Computed values

Ti<sub>6</sub>PdAu intermetallic in Pm-3, V<sub>Pd</sub> (q = 0) defect, vs. pure elements, 32 atoms/cell by r2SCAN+SOC (remark: doubtful: it includes the strain energy of another functional's geometry) -> energy of formation 4.22 eV
magnesium mercury zinc telluride Mg<sub>2</sub>HgZn<sub>2</sub>Te<sub>5</sub> in Imm2, V<sub>Te</sub> (q = 0) defect (next to 2 Hg and 2 Zn), vs. pure elements, 30 atoms/cell by PET-OMAD-S (machine-learned potential) -> energy of formation 1.74 eV
BaPdGeSi2 in #107, neutral Pd vacancy (V(Pd)), 45-atom supercell, referenced to the pure elements by DFT (LDA) (remark: doubtful: it includes the strain energy of another functional's geometry) -> energy of formation 2.91 eV
Ti4ZnInN2 in P-6m2, neutral Ti-on-In antisite, 32-atom cell, from the pure elements by DFT-HSE06 (remark: doubtful: it includes the strain energy of another functional's geometry) -> energy of formation 0.65 eV
HfPd4In3 in I4/mmm, neutral In-on-Pd antisite, 32-atom cell, from the pure elements by OFR2 (remark: doubtful: it includes the strain energy of another functional's geometry) -> energy of formation 2.10 eV
palladium tin germanide Pd<sub>5</sub>SnGe in P4/mmm, Pd<sub>Sn</sub> (q = 0) defect, vs. pure elements, 28 atoms/cell by DFT-r2SCAN -> energy of formation 1.95 eV
Al<sub>3</sub>Ga<sub>3</sub>P<sub>4</sub>Sb<sub>2</sub> in Cm, Ga<sub>i</sub> (q = 0) defect, vs. pure elements, 36 atoms/cell by DFT (LDA) (remark: doubtful: it includes the strain energy of another functional's geometry) -> energy of formation 2.39 eV
La2Rh4AlGe3 in P-4m2, neutral Al vacancy, 40-atom cell, from the pure elements by r2SCAN+SOC (remark: doubtful: it includes the strain energy of another functional's geometry) -> energy of formation 1.66 eV
Fe<sub>2</sub>ZnAl intermetallic in P4/mmm, Zn<sub>Fe</sub> (q = 0) defect, vs. pure elements, 32 atoms/cell by DFT-PBEsol -> energy of formation 0.26 eV
zinc lead titanium nitride ZnPbTi<sub>4</sub>N<sub>2</sub> in P-6m2, V<sub>N</sub> (q = 0) defect, vs. pure elements, 32 atoms/cell by optB88-vdW (remark: doubtful: it includes the strain energy of another functional's geometry) -> energy of formation 4.82 eV
PtCu<sub>3</sub> intermetallic in C2/m, V<sub>Cu</sub> (q = 0) defect (site 2 of 3), in the copper-rich limit, using a cell of 32 atoms by SOGGA (remark: doubtful: it includes the strain energy of another functional's geometry) -> energy of formation 1.67 eV
lithium barium tantalum oxide LiBa<sub>4</sub>Ta<sub>3</sub>O<sub>12</sub> in Im-3m, Li<sub>Ta</sub> (q = 0) defect, vs. pure elements, 40 atoms/cell by DFT-PBEsol (remark: doubtful) -> energy of formation 11.59 eV
iron cobalt nickel sulfide FeCoNi<sub>4</sub>S<sub>8</sub> in I-4m2, V<sub>S</sub> (q = 0) defect (next to 1 Fe and 3 Ni), vs. pure elements, 28 atoms/cell by DFT (LDA) (remark: doubtful: it includes the strain energy of another functional's geometry) -> energy of formation 3.42 eV
ordered ZnS<sub>0.25</sub>Te<sub>0.75</sub> in P1, V<sub>Te</sub> (q = 0) defect (site 2 of 3), vs. pure elements, 32 atoms/cell by DFT-r2SCAN -> energy of formation 3.43 eV
Y5Ni2Bi in Fmmm, neutral Bi vacancy, 32-atom cell, from the pure elements by DFT-HSE06 (remark: doubtful: it includes the strain energy of another functional's geometry) -> energy of formation 3.17 eV
silver gallium bismuth sulfide Ag<sub>3</sub>GaBi<sub>3</sub>S<sub>8</sub> in R-3m, Ga<sub>S</sub> (q = 0) defect (5-fold site), vs. pure elements, 30 atoms/cell by DFT-HSE06 (remark: doubtful: it includes the strain energy of another functional's geometry) -> energy of formation 0.12 eV
In<sub>10</sub>Sn<sub>4</sub>Bi intermetallic in I4/m, V<sub>In</sub> (q = 0) defect (10-fold site), vs. pure elements, 30 atoms/cell by DFT-r2SCAN (remark: doubtful) -> energy of formation -0.08 eV
Hf2TiTe6 in P-3m1, neutral Ti vacancy, 36-atom cell, from the pure elements by HSE06+D3(BJ) (remark: doubtful: it includes the strain energy of another functional's geometry) -> energy of formation 4.17 eV
gold tin antimonide AuSnSb<sub>2</sub> in I-42d, V<sub>Sb</sub> (q = 0) defect, vs. pure elements, 32 atoms/cell by DFT-HSE06 (remark: doubtful: it includes the strain energy of another functional's geometry) -> energy of formation 1.95 eV
CoPt<sub>6</sub>Sn intermetallic in P4/mmm, Co<sub>Sn</sub> (q = 0) defect, vs. pure elements, 32 atoms/cell by MACE-MPA-0 (machine-learned potential) -> energy of formation 1.31 eV
La3Cu8Zn in P3m1, neutral La-on-Cu antisite (next to 6 Cu and 6 La), 36-atom cell, from the pure elements by DFT-HSE06 (remark: doubtful: it includes the strain energy of another functional's geometry) -> energy of formation 1.79 eV
Rh3Ni2 in I4/mmm, neutral Rh vacancy (next to 4 Ni and 8 Rh), 25-atom cell, Ni-rich by DFT-PBEsol -> energy of formation 1.87 eV
Ga2Al2As3Sb in P3m1, neutral As-on-Al antisite (site 1 of 2), 32-atom cell, from the pure elements by DFT-PBEsol -> energy of formation 1.93 eV
YGa<sub>6</sub> intermetallic in P4/nbm, Y<sub>Ga</sub> (q = 0) defect (5-fold site), in the gallium-rich limit, using a cell of 28 atoms by vdW-DF3-opt1 (remark: doubtful: it includes the strain energy of another functional's geometry) -> energy of formation 3.47 eV
MgRh4NiIn2 in P4/mmm, neutral Rh-on-Ni antisite, 32-atom cell, from the pure elements by DFT-r2SCAN -> energy of formation 0.45 eV
barium gold silicide Ba<sub>2</sub>Au<sub>3</sub>Si in Pmm2, V<sub>Au</sub> (q = 0) defect (next to 2 Si), vs. pure elements, 24 atoms/cell by DFT-r2SCAN -> energy of formation 1.64 eV
PtNi<sub>2</sub>CuAl<sub>4</sub> intermetallic in Pmmm, Al<sub>Cu</sub> (q = 0) defect, vs. pure elements, 32 atoms/cell by DFT-r2SCAN -> energy of formation 0.80 eV
yttrium zirconium nitride Y<sub>3</sub>Zr<sub>2</sub>N<sub>4</sub> in P-3m1, Zr<sub>Y</sub> (q = 0) defect (6-fold site), vs. pure elements, 36 atoms/cell by r2SCAN+D3(BJ)-ATM -> energy of formation 0.35 eV
strontium iridium silicide SrIr<sub>2</sub>Si<sub>2</sub> in I4/mmm, Ir<sub>i</sub> (q = 0) defect, vs. pure elements, 25 atoms/cell by PET-OMat-S (machine-learned potential) -> energy of formation 2.45 eV
InGa2AlO6 in R-3, neutral O interstitial, 40-atom cell, from the pure elements by TM (remark: doubtful: it includes the strain energy of another functional's geometry) -> energy of formation 1.62 eV
PbMg<sub>4</sub>P<sub>2</sub>As<sub>2</sub> in P4/mmm, V<sub>Pb</sub> (q = 0) defect, vs. pure elements, 36 atoms/cell by r2SCAN+rVV10 (remark: doubtful: it includes the strain energy of another functional's geometry) -> energy of formation 2.61 eV
CoSrAsO<sub>6</sub> in P312, F<sub>i</sub> (q = 0) defect, vs. pure elements, 27 atoms/cell by DFT-PBEsol -> energy of formation -0.93 eV